Simulation summary

crystal & space group & case & method & remark & result \\
\hline
amorphous In-Zn-O with In:Zn = 1:2 & - & O atom (neighbours Zn at 2.02 Å (which has 4 O), In at 2.14 Å (6 O), In at 2.18 Å (6 O)), defect-free, melt-quenched sample 5 & HSE06 ΔSCF on r2SCAN geometries & not checked against measurements; a learned potential made the glass & core-level O 1s binding-energy shift (relative to its element's mean in the defect-free film) 0.02 eV \\
the first intermediate in the aqueous cleavage of the Si-H bond of Si(SiH3)2(OH)-H (a cluster model of silicon) by water (helped by NH3) & - & 3 further explicit waters, etchant at 1 mol/L, associative path; at this point: adduct & B3LYP-D4/C-PCM & - & Si-H distance (bond to the leaving group) 1.487 Å \\
amorphous SiO2 (OSiMe3: 2.1 nm⁻², OH: 2.1 nm⁻²) & - & reacted 1,3-dimethylimidazol-2-ylidene (turned into C5H9N2 (with H from the slab, with no bond to the surface)), coverage = 0.69/nm2 & r2SCAN on r2SCAN+rVV10 geometries & one small patch, and a learned potential made the glass; the surface is metastable, as it has a lower form; other products may be lower & shift of the vacuum level by the adsorbate (relative to the adsorbate-free surface) -0.99 eV \\
Ru & P63/mmc & solute Ca atoms & PBEsol on r2SCAN geometries & the same calculation in r2SCAN missed its lab check on differences between solutes & equilibrium activation energy of diffusion by vacancies, from its most stable site 4.56 eV \\
Cu substituted for one N atom 2.1 Å below the TiN(100) surface & - & - & RPBE on rescaled rev-vdW-DF2 geometries & the same calculation in rev-vdW-DF2 missed its lab check on pure metals & substitution energy (Cu taken from solid Cu, N returned to gaseous NH3 minus 3/2 H2) 4.94 eV \\
Ni2Si & Pnma & substitutional Pt impurity at the Ni site, lowest-energy inequivalent site & PBEsol on r2SCAN geometries & not checked against measurements & solution energy (against bulk Pt and bulk Ni) 0.18 eV \\
Ruddlesden-Popper Sr4Ti3O10 supercell (2 f.u.) in which Ca replaces 1 of the Sr atoms & - & zero-stress geometry, space group P1, axes taken from the ideal Ruddlesden-Popper cell, a ≤ b & PBEsol on r2SCAN+rVV10 geometries & not checked against measurements & mean Born effective charge of Ti along a 7.09 e; mean Born effective charge of Ti along b 7.07 e; mean Born effective charge of Ti along c 6.19 e; mean Born effective charge of O along a -3.11 e; mean Born effective charge of O along b -3.11 e; mean Born effective charge of O along c -2.92 e \\
Al(CH3)2 adsorbed on Al/Sc-terminated Al3Sc(111) precovered with 2.5 (MeCp) per nm² & - & 2.03 nm² of surface per periodic cell & rev-vdW-DF2 & this method missed its lab check on clean surfaces; the surface itself rearranges; may include a further rebuilding of the surface & formation energy (against Al(s), CH4(g) and H2(g)) 0.77 eV \\
reaction AlCl* + H* → Al* + HCl* on Al-terminated D023-ZrAl3(110) & - & - & optB88-vdW//rev-vdW-DF2 & this method puts whole depositions too far uphill & reaction energy (each species adsorbed separately) 1.55 eV \\
SiClF(ads) → SiF(ads) + Cl(ads) on tetragonal MoSi2(110) (Mo/Si termination) & - & - & RPBE//rev-vdW-DF2 & not checked against measurements & reaction energy (each species adsorbed separately) -0.21 eV \\
a single Zn adatom at a B step (with a triangular microfacet) of Ti(0001) & - & - & transition-state theory on RPBE with PBEsol's prefactor & the same calculation in r2SCAN+rVV10 missed its lab check on barriers; only a scale, as the barrier is under 3 kT & rate per path of hopping on the terrace (250 °C) 3e+11 s⁻¹; rate per path of hopping on the terrace (400 °C) 4.9e+11 s⁻¹ \\
amorphous InGaZnO_x (In/Ga/Zn molar ratio 1/3/6) & - & Ga atom (bonded to 4 O at 1.80 to 1.93 Å), defect-free, melt-quenched sample 6 & r2SCAN with semicore states & such values missed their lab check; a learned potential made the glass & quadrupole coupling C_Q of ⁷¹Ga -23.2 MHz \\